{"formula": "Au₂In", "sg": "Cmc2₁, orthorhombic", "case": "(100) facet, 8.8 Å thin film", "xc": "HSE06", "computed band gap [eV]": 0.00}